Simulation summary

With rev-vdW-DF2, we obtain for the reaction Rh(C2H4)2(acac)* → Rh(C2H4)(acac)* + C2H4* on Rh(211) precovered with 11.2 H per nm² (1.78 nm² cell, acac: acetylacetonate) (remark: DFT didn't follow the whole path) a Rh–C distance in the transition state, breaking bond of 2.13 Å, an imaginary frequency of the transition state (magnitude, rigid slab) of 112 cm^-1, a net charge on the adsorbate at the saddle point (Bader partitioning) of -0.05 e and a ZPE(TS) − ZPE(reactant state) of -0.04 eV.